Computed values

According to rev-vdW-DF2, the reaction CH3C(C)CC(CH3)CO* → CH3C(C)CCCH3* + CO* on Ru(10-11) (remark: this method missed its lab check) has an activation barrier from the adsorbed reactant of 1.06 eV. According to r2SCAN+rVV10//rev-vdW-DF2, SiCl3(ads) → SiCl2(ads) + Cl(ads) on the Mo(321) surface (remark: the same calculation in rev-vdW-DF2 missed its lab check; a reactant or product has no intact minimum; further bonds break past the saddle) has an activation barrier from the adsorbed reactant of 0.11 eV. According to rev-vdW-DF2, the dissociation of adsorbed RhCl(CO)2 to adsorbed RhCl(CO) and CO on the Rh(111) surface with NH preadsorbed at a coverage of 4.0 nm⁻² (1.01 nm² cell) (remark: this method missed its lab check on clean surfaces' barriers; the barrier may be too high, as the path starts above the reactants' lowest state; the layer rearranges into a higher form than its reference, and a lower one may exist; the saddle is mainly another motion than the bond's breaking) has an activation barrier from the adsorbed reactant of 0.39 eV, an energy of the transition state relative to the gas-phase reactant of -3.05 eV and an energy of the transition state less that on the clean surface, both relative to the gas of 0.24 eV. According to r2SCAN+rVV10//rev-vdW-DF2, Cl loss from SiCl2* to give SiCl* and Cl* on the Si-terminated (111) facet of C54-type TiSi2 already carrying 17.6 Si adatoms per nm² (1.36 nm² cell) (remark: the same calculation in rev-vdW-DF2 missed its lab check on clean surfaces' barriers; the surface itself rearranges; the layer rearranges into a lower form than its reference; the layer has a lower arrangement that the search missed; the search may have missed a lower arrangement of the layer) has an activation barrier from the adsorbed reactant of 0.88 eV. According to RPBE//rev-vdW-DF2, the reaction Ir(Me-amd)* → Ir(CH3NC(CH3)NCH2)* + H* on Ir(111) (Me-amd: N,N'-dimethylacetamidinate) has an activation barrier from the adsorbed reactant of 1.29 eV.